When the (110) surface of Tm2Ru (I4/mcm) is calculated with r2SCAN meta-GGA, the surface energy is 1.26 J/m2.
When the (01-15) facet of Nb6MoRu (R-3m) is calculated with r2SCAN+rVV10, the surface energy is 2.99 J/m2.
When Cu2MgGeSe4 (I-42m) is calculated with an independent-particle absorption spectrum (r2SCAN+rVV10, shifted to HSE06's gap), the calculated height of the onset of absorption above the band gap is 0.03 eV, the birefringence at 589 nm is 0.235 and the refractive index at 589 nm is 3.32.
When La2MgNi9 (R3m) is calculated with r2SCAN meta-GGA, the bulk modulus is 129 GPa.
When ordered MgSn0.5Si0.5P2 (I-4) is calculated with r2SCAN+rVV10, the lattice thermal conductivity in its best direction at 300 K by the Boltzmann equation in r2SCAN is 16.61 W/(m K).
When Cu3ZnV4O14 (P1) (gap: HSE06, wavelength: 589, thickness: 500) is calculated with r2SCAN+U with independent particles and HSE06's gap, the spread of the onset of absorption between polarisations is 0.09 eV, the absorption coefficient at 589 nm is 0.00 per μm, the limiting solar efficiency of a film 500 nm thick is 0.7 %, the electronic permittivity by independent particles is 4.24 and the Abbe number is 18.5.
We ran r2SCAN meta-GGA on TbMn6Ge6 (P6/mmm) and found that its shear modulus is 96 GPa and its Young's modulus is 233 GPa.
When NaCa4B3N6 (Im-3m) is calculated with r2SCAN meta-GGA, the shear modulus is 51 GPa and the Young's modulus is 130 GPa.
When the (114) facet of CaZnBi2 (I4/mmm) is calculated with r2SCAN meta-GGA, the work function is 3.96 eV.
We ran DD-r2SCANH with spin-orbit coupling on GaSb3O6 (Cc) and found that its excess of the least direct gap over the band gap by DD-r2SCANH is 0.04 eV.
We ran HSE06 hybrid DFT on SrZnAsF (P4/nmm) and found that its calculated band gap is 1.51 eV.
When KTaOBr4 (C2) is calculated with an independent-particle absorption spectrum (r2SCAN, shifted to HSE06's gap), the calculated height of the onset of absorption above the band gap is 0.17 eV, the birefringence at 589 nm is 0.185 and the refractive index at 589 nm is 2.10.
When Li4Mn3O8 (R-3m) is calculated with r2SCAN+U (remark: the magnetic order is undecided), the magnetic moment is 0.60 μB/atom.
We ran HSE06 hybrid DFT on BiBO3 (P2_1/c) and found that its calculated least direct gap is 4.41 eV, its density is 6.64 g/cm³ and its energy above competing phases is -3 meV/atom.
When V5SiC2 (Immm) is calculated with r2SCAN meta-GGA, the resistivity at 300 K of a square wire 8 nm wide in r2SCAN, with any correction for spin-orbit coupling is 27.8 μΩ cm, the Drude lifetime of the electrons at 300 K in r2SCAN, with any correction for spin-orbit coupling is 10.7 fs, the phonon-limited resistivity at 77 K by Ziman's formula in r2SCAN, with any correction for spin-orbit coupling is 2.44 μΩ cm, the plasma energy in r2SCAN, with any correction for spin-orbit coupling is 3.79 eV, the rise of the phonon-limited resistivity with temperature at 300 K in r2SCAN, with any correction for spin-orbit coupling is 0.425 % per K and the ratio of the highest to the lowest resistivity by direction in r2SCAN, with any correction for spin-orbit coupling is 3.07.
When Zn4SeS3 (I-42m) is calculated with HSE06 hybrid DFT, the calculated least direct gap is 3.09 eV.